{"formula": "Sr2GaBiAs", "sg": "P21/m", "xc": "r²SCAN+rVV10", "⟨q_Bader⟩(Sr) [e]": 1.40, "⟨q_Bader⟩(Ga) [e]": -0.21, "⟨q_Bader⟩(Bi) [e]": -1.03, "⟨q_Bader⟩(As) [e]": -1.56}
{"formula": "rhombohedral Sn6CaSr", "sg": "R-3m, #166", "xc": "r²SCAN", "⟨q_Bader⟩(Sr) [e]": 1.34, "⟨q_Bader⟩(Ca) [e]": 1.37, "⟨q_Bader⟩(Sn) [e]": -0.45}
{"formula": "monoclinic K2CsIBr4", "sg": "C2/c, #15", "xc": "r²SCAN+rVV10", "⟨q_Bader⟩(Cs) [e]": 0.85, "⟨q_Bader⟩(K) [e]": 0.85, "⟨q_Bader⟩(I) [e]": 0.19, "⟨q_Bader⟩(Br) [e]": -0.68}
{"formula": "monoclinic Zn2Ag5Ca5", "sg": "C2/m, #12", "xc": "r²SCAN", "⟨q_Bader⟩(Ca) [e]": 1.36, "⟨q_Bader⟩(Ag) [e]": -1.16, "⟨q_Bader⟩(Zn) [e]": -0.50}
{"formula": "monoclinic Y3LiSi2O8F2", "sg": "C2/c, #15", "xc": "r²SCAN", "⟨q_Bader⟩(Li) [e]": 0.92, "⟨q_Bader⟩(Y) [e]": 2.33, "⟨q_Bader⟩(Si) [e]": 3.30, "⟨q_Bader⟩(O) [e]": -1.61, "⟨q_Bader⟩(F) [e]": -0.83}
{"formula": "tetragonal Au3Ag", "sg": "I4/mmm, #139", "xc": "r²SCAN", "⟨q_Bader⟩(Ag) [e]": 0.30, "⟨q_Bader⟩(Au) [e]": -0.10}
{"formula": "NiAuZn", "sg": "Cm", "xc": "r²SCAN", "⟨q_Bader⟩(Ni) [e]": 0.03, "⟨q_Bader⟩(Au) [e]": -0.50, "⟨q_Bader⟩(Zn) [e]": 0.47}
{"formula": "rhombohedral Au4PtIr3La8", "sg": "R-3m, #166", "xc": "r²SCAN", "⟨q_Bader⟩(La) [e]": 1.50, "⟨q_Bader⟩(Ir) [e]": -1.83, "⟨q_Bader⟩(Pt) [e]": -1.65, "⟨q_Bader⟩(Au) [e]": -1.21}
{"formula": "hexagonal RhMg3", "sg": "P63cm, #185", "xc": "r²SCAN", "⟨q_Bader⟩(Mg) [e]": 1.44, "⟨q_Bader⟩(Rh) [e]": -4.32}
{"formula": "monoclinic Tl4Ac3Li2", "sg": "C2/m, #12", "xc": "r²SCAN", "⟨q_Bader⟩(Li) [e]": 0.84, "⟨q_Bader⟩(Ac) [e]": 1.41, "⟨q_Bader⟩(Tl) [e]": -1.48}
{"formula": "ZnPdTeO6", "sg": "P-31c", "xc": "r²SCAN", "⟨q_Bader⟩(Zn) [e]": 1.47, "⟨q_Bader⟩(Pd) [e]": 1.53, "⟨q_Bader⟩(Te) [e]": 3.38, "⟨q_Bader⟩(O) [e]": -1.06}
{"formula": "monoclinic TaSnSe2", "sg": "C2, #5", "xc": "r²SCAN", "⟨q_Bader⟩(Sn) [e]": 0.34, "⟨q_Bader⟩(Ta) [e]": 1.51, "⟨q_Bader⟩(Se) [e]": -0.93}
{"formula": "cubic IrRhZrMg", "sg": "F-43m, #216", "xc": "r²SCAN", "⟨q_Bader⟩(Mg) [e]": 1.60, "⟨q_Bader⟩(Zr) [e]": 1.74, "⟨q_Bader⟩(Rh) [e]": -1.31, "⟨q_Bader⟩(Ir) [e]": -2.03}
{"formula": "monoclinic Zn3Pd2Sr2", "sg": "C2/m, #12", "xc": "r²SCAN", "⟨q_Bader⟩(Sr) [e]": 1.31, "⟨q_Bader⟩(Pd) [e]": -1.07, "⟨q_Bader⟩(Zn) [e]": -0.16}
{"formula": "TaRhPt4", "sg": "C2/m", "xc": "r²SCAN", "⟨q_Bader⟩(Ta) [e]": 1.82, "⟨q_Bader⟩(Rh) [e]": 0.01, "⟨q_Bader⟩(Pt) [e]": -0.46}
{"formula": "tetragonal Al3GaIn4Ba2", "sg": "P-4m2, #115", "xc": "r²SCAN", "⟨q_Bader⟩(Ba) [e]": 1.23, "⟨q_Bader⟩(In) [e]": -0.75, "⟨q_Bader⟩(Ga) [e]": -0.33, "⟨q_Bader⟩(Al) [e]": 0.29}
{"formula": "tetragonal Ir3FeCa2Si4", "sg": "P-4m2, #115", "xc": "r²SCAN", "⟨q_Bader⟩(Ca) [e]": 1.42, "⟨q_Bader⟩(Fe) [e]": 0.07, "⟨q_Bader⟩(Ir) [e]": -2.17, "⟨q_Bader⟩(Si) [e]": 0.90}
{"formula": "monoclinic PtNb2Se4S2", "sg": "C2/m, #12", "xc": "r²SCAN+rVV10", "⟨q_Bader⟩(Pt) [e]": -0.06, "⟨q_Bader⟩(Nb) [e]": 1.79, "⟨q_Bader⟩(Se) [e]": -0.47, "⟨q_Bader⟩(S) [e]": -0.82}
{"formula": "monoclinic CoCu2B2O6", "sg": "P21/c, #14", "xc": "r²SCAN+U", "⟨q_Bader⟩(Cu) [e]": 1.23, "⟨q_Bader⟩(Co) [e]": 1.46, "⟨q_Bader⟩(B) [e]": 2.41, "⟨q_Bader⟩(O) [e]": -1.46}
{"formula": "orthorhombic Be4H7Cl", "sg": "Pmn21, #31", "xc": "r²SCAN", "⟨q_Bader⟩(Be) [e]": 1.67, "⟨q_Bader⟩(H) [e]": -0.83, "⟨q_Bader⟩(Cl) [e]": -0.87}
{"formula": "monoclinic MoRa2O3F4", "sg": "Cc, #9", "xc": "r²SCAN", "⟨q_Bader⟩(Ra) [e]": 1.76, "⟨q_Bader⟩(Mo) [e]": 2.87, "⟨q_Bader⟩(O) [e]": -1.02, "⟨q_Bader⟩(F) [e]": -0.83}
{"formula": "triclinic PtGe2", "sg": "P-1, #2", "xc": "r²SCAN", "⟨q_Bader⟩(Pt) [e]": -0.92, "⟨q_Bader⟩(Ge) [e]": 0.46}
{"formula": "hexagonal Co3Ge", "sg": "P63/mmc, #194", "xc": "r²SCAN", "⟨q_Bader⟩(Co) [e]": 0.02, "⟨q_Bader⟩(Ge) [e]": -0.06}
{"formula": "rhombohedral AlAu4Ag2Y", "sg": "R-3m, #166", "xc": "r²SCAN", "⟨q_Bader⟩(Y) [e]": 1.84, "⟨q_Bader⟩(Ag) [e]": 0.03, "⟨q_Bader⟩(Au) [e]": -0.92, "⟨q_Bader⟩(Al) [e]": 1.76}